Within HSE06 ΔSCF, an O atom (bonded to 3 Al at 1.71 to 1.87 Å; 1.8 Å from the defect's centre; 1.5 Å into the amorphous Al2O3 from the interface) at an O vacancy with added 2 H (charge 0; 2.2 Å into the amorphous Al2O3 from the interface) in a stack of a-Al2O3 on a-SiO2 (remark: atoms' shifts narrowly missed their lab check; one small model of the interface) is found to have an EB(O 1s, with defect) − EB(O 1s, same atom without defect) of 0.22 eV.

An O atom (bonded to O) of intact adsorbed O2 on W(110) (clean surface) (coverage 0.88 per nm²) was studied in r²SCAN ΔSCF on r²SCAN+rVV10 geometries (remark: not checked against measurements; at best metastable, as a reacted form is lower), where its XPS chemical shift of O 1s vs. O bonded to 2 H in H2O(g) (adsorbate-free surface work function added) equals -4.84 eV, its O 1s binding-energy shift excluding final-state relaxation, with the pre-adsorption surface work function added (reference: O bonded to 2 H in gas-phase H2O) equals 1.16 eV and its final-state (FS) term of the O 1s CLS (ref. O bound to 2 H in H2O gas, adsorbate-free surface WF added) equals -6.00 eV.

An O atom (in C4FeO4; bonded to C; O-C 1.14 Å; one of 2 alike) of the adsorbed product of the step Fe(CO)5 → Fe(CO)4* + CO on α-cristobalite SiO2(101) surface with 4.9 single silanol groups per nm² (coverage 0.61 per nm²) was studied in HSE06 ΔSCF on r²SCAN+rVV10 geometries (remark: not checked against measurements; the product may have lower forms; less sure, as electrons probably drifted into a level that the hole pulls down), where its O 1s BE shift from the 5-atom average of O bonded to C in gas-phase Fe(CO)5 equals -0.80 eV.

An O atom (neighbours Zn at 1.86 Å (which has 2 O), Zn at 2.01 Å (4 O), Zn at 2.01 Å (4 O), In at 2.15 Å (5 O); 3.23 Å from the defect) at interstitial H (charge -1; as H on metal; nearest metals Zn at 1.7 Å, Zn at 1.7 Å, Zn at 1.9 Å, Zn at 3.1 Å and Zn at 3.2 Å) in amorphous In-Zn mixed oxide with a molar In-to-Zn ratio of 1:5 was studied in LAK ΔSCF on r²SCAN geometries (remark: not checked against measurements; a learned potential made the glass; usually not the lowest form at this charge; without the cell's charged background, about 0.2 eV higher per unit of positive charge), where its O 1s core-level shift (CLS) from the mean O binding energy in the pristine film equals 0.51 eV.

An O atom (of a hydroxyl; neighbours Zn at 2.06 Å (which has 4 O), In at 2.28 Å (6 O), In at 2.32 Å (5 O); H at 0.969 Å; 0.97 Å from the defect) at interstitial H (charge -1; as a hydroxyl; nearest metals Zn at 2.4 Å, In at 2.6 Å, In at 2.7 Å, In at 3.0 Å and In at 3.3 Å) in amorphous In-Ga-Zn oxide (In:Ga:Zn = 4:1:1) was studied in r²SCAN ΔSCF (remark: a learned potential made the glass; metals trap two of the electrons, and in HSE06 such forms are almost never as stable as charge +1; includes a lasting rearrangement of the glass; without the cell's charged background, about 0.2 eV higher per unit of positive charge), where its O 1s core-level shift (CLS) from the mean O binding energy in the pristine film equals 1.69 eV.

Within r²SCAN ΔSCF on HSE06 geometries, an O atom (bonded to 1 C at 1.46 Å and 1 Si at 1.66 Å with an angle of 108°; 6.2 Å from the defect's centre; 1.0 Å into the amorphous SiO2 from the interface) at interstitial H (charge +1; 1.3 Å into the amorphous SiO2 from the interface) in a stack of SiO2/4H-SiC(1-100) (remark: atoms' shifts narrowly missed their lab check; one small model of the interface) is found to have an O 1s CLS vs. mean BE inside defect-free a-SiO2 of -0.30 eV.

Within HSE06 ΔSCF, an O atom (bonded to 1 Si at 1.67 Å, 1 Zn at 1.89 Å and 1 In at 2.08 Å; 2.6 Å from the defect's centre; 0.5 Å into the amorphous SiO2 from the interface) at an O vacancy with added 2 F (charge 0; 1.8 Å into the amorphous SiO2 from the interface) in a stack of bilayer model 2 of a-SiO2 on top of a-InGaZnO4 (remark: atoms' shifts narrowly missed their lab check; one small model of the interface) is found to have an EB(O 1s, with defect) − EB(O 1s, same atom without defect) of -0.50 eV.

Within r²SCAN ΔSCF, an O atom (neighbours Zn at 1.94 Å (which has 4 O), In at 2.14 Å (5 O), In at 2.19 Å (6 O), Zn at 2.50 Å (4 O); 2.73 Å from the defect) at interstitial H (charge -1; as H on metal; nearest metals Zn at 1.6 Å, Zn at 1.7 Å, Zn at 3.2 Å, Zn at 3.2 Å and Zn at 3.2 Å) in amorphous In-Zn mixed oxide with a molar In-to-Zn ratio of 1:2 (remark: not checked against measurements; a learned potential made the glass; usually not the lowest form at this charge; without the cell's charged background, about 0.2 eV higher per unit of positive charge) is found to have an O 1s core-level shift (CLS) from the mean O binding energy in the pristine film of -0.44 eV.

N on O's site next to Si on Hf's site in HfSiO4 [I41/amd] (charge +3, atom: O with 1 N at 1.46 Å, 1 Si at 1.74 Å and 1 Hf at 2.28 Å, 1.5 Å from the defect) was studied in PBEsol ΔSCF on r²SCAN geometries (remark: such values missed their lab check), where its ΔBE(O 1s) vs. defect-free bulk equals 3.22 eV.

Within r²SCAN ΔSCF on HSE06 geometries, an O atom (bonded to 2 Zn at 1.87 to 1.92 Å and 1 In at 2.03 Å; 2.5 Å from the defect's centre; 0.4 Å into the amorphous InGaZnO4 from the interface) at an O vacancy (charge +2; 2.4 Å into the amorphous InGaZnO4 from the interface) in a stack of a-HfO2 on a-InGaZnO4 (remark: atoms' shifts narrowly missed their lab check; one small model of the interface; includes a wider rearrangement of the stack; atoms move off their sites) is found to have an O 1s CLS vs. mean BE inside defect-free a-InGaZnO4 of -0.13 eV.

Within r²SCAN ΔSCF, an O atom (neighbours Ga at 1.80 Å (which has 4 O), Zn at 1.91 Å (4 O), Ga at 1.97 Å (4 O); 2.47 Å from the defect) at interstitial H (charge -1; as H on metal; nearest metals Ga at 1.6 Å, Zn at 2.1 Å, In at 2.8 Å, Zn at 3.0 Å and Zn at 3.2 Å) in amorphous In-Ga-Zn oxide (In:Ga:Zn = 1:2:1) (remark: not checked against measurements; a learned potential made the glass; usually not the lowest form at this charge; without the cell's charged background, about 0.2 eV higher per unit of positive charge) is found to have an O 1s core-level shift (CLS) from the mean O binding energy in the pristine film of -0.22 eV.

An O atom (in ORu; bonded to Ru, and to 2 Ta of the surface) of reacted RuO4 (split into ORu (on Ta) and 3 × O (on Ta)) on Ta(110) (clean surface) (coverage 0.81 per nm²) was studied in r²SCAN ΔSCF on r²SCAN+rVV10 geometries (remark: not checked against measurements; other products may be lower), where its O 1s BE shift (after adding the work function of the surface without adsorbates, reference: O attached to Ru in RuO4 vapor) equals -3.93 eV, its O 1s BE shift, initial-state part (adsorbate-free surface WF added, reference: O bonded to Ru in gas-phase RuO4) equals -1.19 eV and its O 1s BE shift due to final-state effects, referenced to O bound to Ru in RuO4 vapor (WF of the adsorbate-free surface added to the BE) equals -2.74 eV.

Within LAK ΔSCF on r²SCAN geometries, an O atom (neighbours Ga at 1.94 Å (which has 5 O), In at 2.12 Å (6 O), Ga at 2.14 Å (5 O), In at 2.25 Å (5 O); 3.74 Å from the defect) at an O vacancy holding one H (charge +1; as H on metal; the missing O was bonded to 1 In and 2 Ga; nearest metals Ga at 1.8 Å, In at 2.2 Å, Ga at 2.5 Å, Ga at 3.4 Å and Ga at 3.8 Å) in amorphous phase of In-Ga-Zn-O with 2:3:1 cation stoichiometry (remark: not checked against measurements; a learned potential made the glass; without the cell's charged background, about 0.2 eV higher per unit of positive charge) is found to have an O 1s core-level shift (CLS) from the mean O binding energy in the pristine film of -0.31 eV.

An O atom (bonded to O, and to Ga and In of the surface) of intact adsorbed O2 on clean In0.5Ga0.5As(110) surface (coverage 0.69 per nm²) was studied in r²SCAN ΔSCF on r²SCAN+rVV10 geometries (remark: not checked against measurements; the alloy is an ordered stand-in; a bond of the surface opens; less sure, as electrons probably drifted into a level that the hole pulls down), where its O 1s binding energy shift relative to O bonded to 2 H in gas-phase H2O equals -3.66 eV and its final-state effect on the O 1s core-electron binding energy shift from O bonded to 2 H in gaseous H2O equals -5.37 eV.

Within HSE06 ΔSCF on r²SCAN geometries, a nearest-neighbor Si(Y)–V(O) pair in cubic Y2O3 [Ia-3, no. 206] (charge -1, on the Y site with 6 O at 2.25 to 2.33 Å, atom: O with 1 Si at 1.73 Å and 3 Y at 2.38 to 2.42 Å, 1.7 Å from the defect) (remark: such values missed their lab check) is found to have a ΔBE(O 1s) vs. defect-free bulk of 0.57 eV.

An O atom (neighbours In at 2.06 Å (which has 4 O), In at 2.10 Å (5 O), In at 2.21 Å (6 O); 2.65 Å from the defect) at an O vacancy (charge +2; the missing O was bonded to 3 In; nearest metals In at 2.1 Å, In at 2.2 Å, In at 2.5 Å, In at 3.4 Å and In at 3.8 Å) in In2O3 with an amorphous structure was studied in HSE06 ΔSCF on r²SCAN geometries (remark: not checked against measurements; a learned potential made the glass; without the cell's charged background, about 0.2 eV higher per unit of positive charge), where its O 1s core-level shift (CLS) from the mean O binding energy in the pristine film equals 0.30 eV.